First-principles data

MoN [Pnma], migration of the Cl interstitial, ground state Cl on a N site with the N kicked out, highest saddle point for migration along [010], Cl coordinated by 4 Mo and 4 N, host Mo displaced from lattice sites by DFT (r2SCAN) → minimum Cl-Mo distance 2.06 Å, minimum Cl-N distance 2.35 Å, Cl–vacancy distance (vacancy on the nearest ideal Mo site) 1.32 Å, Cl jump distance 2.31 Å